Calculated properties

r2SCAN predicts that orthorhombic SrCdCu4O6 [Pmm2, No. 25] has an atomic volume of 12.6 Å³ per atom.

MACE-MPA-0 (machine-learned potential) predicts that LaPt4Si [Cmmm] (remark: without LO-TO splitting) has a highest phonon wavenumber at q = 0 (without LO–TO splitting) of 261 1/cm.

MS2 predicts that cubic TiTcNiAl [F-43m, No. 216] has an E_f of -0.58 eV atom⁻¹.

LAK predicts that tetragonal CaCu6Ga2 [P4/mmm, No. 123] has a mean density of states in a window of roughly ±0.2 eV centred on EF of 0.336 states/eV per atom.